Computed values

According to HSE06, SnP2Se3S3 [#146] has a calculated band gap Eg of 1.52 eV.
According to r2SCAN, Mg3Al14O24 [#8] has a calculated band gap Eg of 5.40 eV.